MS2 run on Pd2Te [P63/mmc] finished: electronic density of states near the Fermi level (within about 0.2 eV) = 0.597 states/eV per atom
SG4 run on Cu4In4Se7S [Imm2], -3.6% uniaxial strain along [010] finished: energy difference ΔE with respect to the unstrained lattice = 6.458 meV/atom, tension-positive uniaxial stress = -2.393 GPa
PBEsol+DMFT run on NbW₆Al [P4/mmm, No. 123], (001) biaxial strain, ε = +2.4% finished: calculated energy band gap = 0.00 eV
HSE06 hybrid DFT run on Au₃Bi₃Te₅Se [Cm, No. 8] finished: formation energy from the elements = -0.12 eV/atom
HSE06 hybrid DFT run on InGa₄AlP₆ [Pmm2, No. 25], +3% axial strain in the [001] direction finished: calculated lowest direct bandgap = 2.344 eV, harmonic average of the effective mass of holes over crystal directions = 0.251 m_0, energy difference ΔE with respect to the unstrained lattice = 5.773 meV/atom, tension-positive uniaxial stress = 2.985 GPa
r2SCAN meta-GGA run on PbHgS₂ [I4̄2d, No. 122] finished: calculated lowest direct bandgap = 1.589 eV
r2SCAN+rVV10 run on CO₂ [Pbcn, No. 60] (remark: doubtful) finished: harmonic average of the effective mass of holes over crystal directions = 2.776 m_0
DFT (PBEsol) run on La₃Cu₂Zn₄ [C2/m, No. 12], [100], [010] shear strain component = +2.4% finished: electronic density of states near the Fermi level (within about 0.2 eV) = 0.764 states/eV per atom, energy difference ΔE with respect to the unstrained lattice = 1.012 meV/atom, σ_shear = 0.641 GPa